At the rev-vdW-DF2 level, a 4-layer stack of GaS in AbbA BccB CbbC BaaB stacking (sites lettered from the bottom, anions in capitals) (remark: not checked against measurements) shows a V_2 − V_1 (mean electrostatic potential at each layer's atoms, layers numbered from the bottom) of -7.8 mV, a V_3 − V_2 (mean electrostatic potential at each layer's atoms, layers numbered from the bottom) of 0.2 mV and a V_4 − V_3 (mean electrostatic potential at each layer's atoms, layers numbered from the bottom) of -26.2 mV.
According to r2SCAN+rVV10, 6-layer WSe2 in AbA CaC BcB CaC AbA BcB stacking (bottom-up stacking notation, uppercase anions) (remark: not checked against measurements) has a V_2 − V_1 (mean electrostatic potential at each layer's atoms, layers numbered from the bottom) of 55.5 mV, a net electron transfer from layer 1 to the overlying layer 2 of -1.52 ×10¹² cm⁻², a V_3 − V_2 (mean electrostatic potential at each layer's atoms, layers numbered from the bottom) of 48.8 mV, a net electron transfer from layer 2 to the overlying layer 3 of -1.49 ×10¹² cm⁻², a V_4 − V_3 (mean electrostatic potential at each layer's atoms, layers numbered from the bottom) of -48.6 mV and a net electron transfer from layer 3 to the overlying layer 4 of 1.50 ×10¹² cm⁻².
At the rev-vdW-DF2 level, a 3-layer stack of α-In2Se3-type Ga2Se3 (fourfold side down) in AbBcA BaAcB AbBcA stacking (bottom-up stacking notation, uppercase anions) (remark: not checked against measurements; rough, as the gap is nearly or fully closed) shows a V_2 − V_1 (mean electrostatic potential at each layer's atoms, layers numbered from the bottom) of -556.3 mV and a V_3 − V_2 (mean electrostatic potential at each layer's atoms, layers numbered from the bottom) of -497.3 mV.